We ran HSE06 hybrid DFT on rhombohedral KNa2PuI6 (potassium sodium plutonium iodide) in R3, No. 146 and found that its calculated band gap is 2.88 eV.
When monoclinic VSe2 (vanadium selenide) in C2/m, No. 12 is calculated with r2SCAN+rVV10, the calculated band gap is 0.00 eV.
When sinnerite (Cu6As4S9) is calculated with HSE06 hybrid DFT, the calculated band gap is 1.11 eV.
When orthorhombic W2O5 (tungsten oxide) in Cmmm, No. 65 is calculated with HSE06 hybrid DFT, the calculated band gap is 0.00 eV.
We ran HSE06 hybrid DFT on monoclinic Cs2Ce2HfSe6 (cesium cerium hafnium selenide) in C2/m, No. 12 and found that its calculated band gap is 2.65 eV.
We ran r2SCAN meta-GGA on monoclinic intermetallic Sr2Pd6Bi in C2/m, No. 12 and found that its calculated band gap is 0.00 eV.
We ran r2SCAN meta-GGA on tetragonal AcAgOS in P4/nmm, No. 129 and found that its calculated band gap is 1.61 eV.
When C5H6BrClN4 in C2/c is calculated with HSE06 hybrid DFT, the calculated band gap is 4.32 eV.